A neutral missing gallium atom (V_Ga) (next to 4 P) in rhombohedral ordered GaP0.5As0.5 [R3m, rhombohedral] (32 atoms/cell) was studied in DFT-PBEsol, where its mean outward shift of the defect site's first shell of neighbours equals -0.125 Å and its largest shift of a host atom equals 0.225 Å. A neutral missing fluorine atom (V_F) in rhombohedral Cd2NF [R-3m, rhombohedral] (28 atoms/cell) was studied in DFT-PBEsol, where its mean outward shift of the defect site's first shell of neighbours equals 0.025 Å and its largest shift of a host atom equals 0.139 Å.